## 1T-titanium diselenide (P-3m1, #164), neutral interstitial titanium, 27-atom supercell
PBE+D3(BJ) results
density of electronic states g(E) within roughly 0.4 eV on either side of the Fermi level: 0.457 states/eV per atom

## Mo2GaC MAX phase (P63/mmc), under -0.75% of biaxial strain in the (0001) plane (on the ordered crystal's own axes)
DFT-PBEsol results
density of electronic states g(E) within roughly 0.4 eV on either side of the Fermi level: 0.575 states/eV per atom